DFT (r2SCAN) gives interstitial O in InGaZnO4 in P2/m (Ga and Zn ordered in rows, charge -2, atom: Zn with 6 O at 2.01 to 2.38 Å, 2.1 Å from the defect) a QTAIM atomic charge of Zn in the ground state of 1.36 e and a change in Zn Bader charge relative to the perfect crystal of 0.03 e. DFT (r2SCAN) predicts that the S–vacancy complex (S_{O}–V_{Zn}) in zincite (ZnO) (charge -2, atom: Zn with 3 O at 1.98 to 1.99 Å and 1 S at 2.24 Å, 2.2 Å from the defect) has a QTAIM atomic charge of Zn in the ground state of 1.15 e and a change in Zn Bader charge relative to the perfect crystal of -0.12 e.